Computed values

SrPb3S4 in Pm-3m | r²SCAN+rVV10 | min ω_opt(Γ): 40 cm^-1 | highest zone-centre vibrational frequency including the LO shift: 249 cm^-1
natisite-type Li2TiSiO5 | DFT (r2SCAN) | min ω_opt(Γ): -27 cm^-1 | highest Γ-point phonon frequency without LO–TO splitting: 1007 cm^-1
VO2F in P21/c | r²SCAN+rVV10 | min ω_opt(Γ): 93 cm^-1 | highest zone-centre vibrational frequency including the LO shift: 1034 cm^-1
Li2AuCl3 in R-3m | r²SCAN+rVV10 | min ω_opt(Γ): 62 cm^-1 | highest Γ-point phonon frequency without LO–TO splitting: 408 cm^-1